Simulation summary

Co2CuAg4Al (P4mm) | BEEF-vdW (remark: doubtful: it includes the strain energy of another functional's geometry) | enthalpy of formation 0.16 eV per atom
ordered In0.2Ga0.8P (R3m), V_Ga^{0} center (site 2 of 4), 30-atom cell | DFT (PBEsol) | mean outward relaxation of the nearest neighbours around the defect -0.162 angstrom | greatest distance moved by any host atom 0.203 angstrom
Ru2CoAl2 (I4/mmm), (101) surface, 9.0 Å film | HSE06 hybrid DFT (remark: doubtful: it includes the strain energy of another functional's geometry) | surface energy 2.63 J/m2
face-centered cubic Ni, (110) surface, 4.9 Å film | r2SCAN meta-GGA | net magnetic moment μ 0.77 μB/atom
ZrPd2Zn2, (100) film, about 11 Å thick (on the ordered crystal's own axes), with Ni for the outermost Pd | DFT (PBEsol) | density of electronic states g(E) within roughly 0.2 eV on either side of the Fermi level 0.722 states/eV per atom
InSiTe3 (P-31m), Cd substituting for In, 1 in 6 | optB88-vdW (remark: doubtful: it includes the strain energy of another functional's geometry) | energy of substitution 0.49 eV
TlHClBr (Cm) | optB88-vdW | computed band-gap energy 3.27 eV
WMoSSe3 (P2/m), 2D sheet, 2 layers | HISS (remark: doubtful) | direction-averaged hole mass m_h (harmonic mean) 1.368 m_e
ZrSn2PtSe8 (C2), 2D sheet, 2 layers | rVV10 | direction-averaged hole mass m_h (harmonic mean) 2.209 m_e
VGa3 (I4/mmm) | PET-OMat-S (machine-learned potential) | elastic stiffness coefficient c44 60.72 GPa | ν_H 0.255 | speed of sound (longitudinal, polycrystalline) 5.259 km/s | aggregate shear-wave velocity V_S 3.014 km/s | Θ_D (elastic) 405.2 K
TaMo2W6 (Imm2) | SevenNet-0 (machine-learned potential) | incompressibility 268 GPa
Ta2Si (I4/mcm), Be substituting for Si, 25% Be | AM05 | density of electronic states g(E) within roughly 0.4 eV on either side of the Fermi level 0.508 states/eV per atom
Zr3CoGe2 (Pnma), (100) surface, 10.6 Å film | HSE06 hybrid DFT | work function φ 4.03 eV
SbSe2 (R-3m), 2D sheet, 4 layers | r2SCAN+D3(BJ) | density of electronic states g(E) within roughly 0.2 eV on either side of the Fermi level 0.627 states/eV per atom
Hf4Ti4C5 (R3m) | HSE06 hybrid DFT | density of electronic states g(E) within roughly 0.4 eV on either side of the Fermi level 0.324 states/eV per atom
Si11C (Pmm2), neutral Si vacancy (site 3 of 7), 48-atom cell | r2SCAN meta-GGA (remark: doubtful) | computed gap between the highest occupied and lowest unoccupied levels 0.047 eV
Al4GeSiO10 (Amm2), V_O^{0} center (site 1 of 6), 48-atom cell | HSE06 hybrid DFT | mean outward relaxation of the nearest neighbours around the defect 0.017 angstrom | greatest distance moved by any host atom 0.242 angstrom
Zr2Ni2Ag (P4/mbm), (101) surface, 8.9 Å film | DFT-LDA | density of electronic states g(E) within roughly 0.2 eV on either side of the Fermi level 0.911 states/eV per atom
MgSc3Ni2 (P4/mmm), (110) surface, 6.7 Å film | r2SCAN+rVV10 | work function φ 3.55 eV
Ti3IrCo2 (P4/mmm), C_i^{0} center, 24-atom cell, from the pure elements | DFT (PBEsol) | defect formation enthalpy ΔH_f -0.62 eV
A15 V3Ge (Pm-3n), Cd_Ge center, 1 in 8 | r2SCAN meta-GGA | cell parameter a 4.760 angstrom | ⟨d_NN⟩ (dopant site, 12-fold coordination) 2.748 angstrom | change in cell volume per atom 1.508 %
IrCu (C2/m) | PET-OMat-S (machine-learned potential) | enthalpy of formation 0.15 eV per atom
Sn5GeSe6 (C2/m), Sn_Se^{0} center (site 1 of 2), 36-atom cell | DFT-LDA (remark: doubtful) | total spin moment per cell 0.000 μB
Mg2IrSi2 (P4/mbm), Ir_i^{0} center, 40-atom cell, from the pure elements | MACE-MPA-0 (machine-learned potential) | defect formation enthalpy ΔH_f -0.78 eV
Ag3Al5 (P4/mmm), (110) surface, 4.0 Å film | DFT (PBEsol) (remark: doubtful) | density of electronic states g(E) within roughly 0.2 eV on either side of the Fermi level 0.539 states/eV per atom
La3Cu4Zn7 (C2/m), V_Cu^{0} center (9-fold site), 28-atom cell | HSE06 hybrid DFT | density of electronic states g(E) within roughly 0.4 eV on either side of the Fermi level 0.486 states/eV per atom
Zr3Se2 (I4/mmm), (100) surface, 7.3 Å film | r2SCAN meta-GGA | surface energy 1.64 J/m2
VPd2NiGe2 (P21/m), (100) surface, 6.2 Å film | r2SCAN+rVV10 | density of electronic states g(E) within roughly 0.2 eV on either side of the Fermi level 0.716 states/eV per atom
V7Pt (I4/mmm) | HSE06 hybrid DFT | density of electronic states g(E) within roughly 0.2 eV on either side of the Fermi level 0.512 states/eV per atom
In4GaAs2Sb3 (Imm2), (100) surface, 8.9 Å film | HSE06 hybrid DFT | computed minimum vertical band gap 1.225 eV
PtCu (Pm-3m) | WC (remark: doubtful: the average over energy may be far from the value at the Fermi level itself, and can even change the other way) | density of electronic states g(E) within roughly 0.4 eV on either side of the Fermi level 1.182 states/eV per atom
Sr2Zn5Sn3 (P4mm), V_Sn^{0} center (site 2 of 3), 30-atom cell, from the pure elements | MS-PBEl (remark: doubtful: it includes the strain energy of another functional's geometry) | defect formation enthalpy ΔH_f 1.04 eV